DFT results

At the r2SCAN meta-GGA level, the tetragonal Nb5Cr4Al(101) surface (P4/mmm) (12.2 Å film) shows a mean distance to the nearest neighbour of 2.642 Å, a distance between the film's outermost nuclei of 11.57 Å and a shortest distance between two atoms of 2.517 Å.
According to DFT (PBEsol), the tetragonal SnTe3(101) surface (P4/nmm) (8.3 Å film) has a mean distance to the nearest neighbour of 2.904 Å, a distance between the film's outermost nuclei of 7.535 Å and a shortest distance between two atoms of 2.736 Å.
According to r2SCAN+D3(BJ), a freestanding sheet of hexagonal ordered AgBr0.5I0.5 (P6_3mc) (3 layers) has a mean distance to the nearest neighbour of 2.773 Å, a height between the outermost atoms of 18.27 Å and a mean spacing of the layers of 7.103 Å.
At the DFT (PBEsol) level, a (0001)-oriented slab of Mg4PdZn2 (about 7 Å thick (on the ordered crystal's own axes), with Cd for the outermost Mg) shows a mean distance to the nearest neighbour of 2.740 Å, a height between the outermost atoms of 5.457 Å and a distance from a replaced site to the nearest atom of the rest of the film of 2.727 Å.
At the r2SCAN meta-GGA level, the orthorhombic MgSc6Ir5(001) surface (Immm) (6.9 Å film) shows a mean distance to the nearest neighbour of 2.727 Å, a distance between the film's outermost nuclei of 4.885 Å and a shortest distance between two atoms of 2.656 Å.
At the HSE06+D3 level, a freestanding sheet of orthorhombic ZrSSe (Pmn2_1) (2 layers) shows a mean distance to the nearest neighbour of 2.593 Å, a height between the outermost atoms of 9.504 Å and a mean spacing of the layers of 6.317 Å.
According to HSE06 hybrid DFT, the monoclinic InGaTe3(001) surface (P2_1/c) (22.1 Å film) has a mean distance to the nearest neighbour of 2.641 Å, a distance between the film's outermost nuclei of 21.40 Å and a shortest distance between two atoms of 2.502 Å.
At the HSE06 hybrid DFT level, the orthorhombic ordered Cd0.75Hg0.25S(010) surface (Pmn2_1) (14.3 Å film) shows a mean distance to the nearest neighbour of 2.503 Å, a distance between the film's outermost nuclei of 12.46 Å and a shortest distance between two atoms of 2.403 Å.
At the HSE06 hybrid DFT level, the post-perovskite MgGeO3(110) surface (10.8 Å film) shows a mean distance to the nearest neighbour of 1.852 Å, a distance between the film's outermost nuclei of 10.06 Å and a shortest distance between two atoms of 1.777 Å.
According to r2SCAN meta-GGA, the triclinic Au2Cu13(100) surface (P-1) (10.7 Å film) has a mean distance to the nearest neighbour of 2.469 Å, a distance between the film's outermost nuclei of 10.03 Å and a shortest distance between two atoms of 2.409 Å.
According to HSE06 hybrid DFT, the hexagonal LiBa2CuP2(11-20) surface (P-6m2) (4.3 Å film) has a mean distance to the nearest neighbour of 2.538 Å, a distance between the film's outermost nuclei of 2.632 Å and a shortest distance between two atoms of 2.221 Å.
At the r2SCAN meta-GGA level, the tetragonal Zr2Rh2In(100) surface (P4/mbm) (3.7 Å film) shows a mean distance to the nearest neighbour of 2.570 Å, a distance between the film's outermost nuclei of 2.149 Å and a shortest distance between two atoms of 2.527 Å.
According to HSE06 hybrid DFT, the (110) surface of HgZnSe2 (I-42d) (4.2 Å film) has a mean distance to the nearest neighbour of 2.443 Å, a distance between the film's outermost nuclei of 2.727 Å and a shortest distance between two atoms of 2.384 Å.
According to r2SCAN meta-GGA, the monoclinic Y2NiSi2(001) surface (C2/m) (8.8 Å film) has a mean distance to the nearest neighbour of 2.577 Å, a distance between the film's outermost nuclei of 7.005 Å and a shortest distance between two atoms of 2.347 Å.
At the HSE06+D3 level, a freestanding sheet of rhombohedral Y2GeCl2 (R-3m) (2 layers) shows a mean distance to the nearest neighbour of 2.821 Å, a height between the outermost atoms of 15.75 Å and a mean spacing of the layers of 9.418 Å.
At the r2SCAN meta-GGA level, the (010) surface of NbW3Mo8 (Cmmm) (4.7 Å film) shows a mean distance to the nearest neighbour of 2.579 Å, a distance between the film's outermost nuclei of 3.026 Å and a shortest distance between two atoms of 2.482 Å.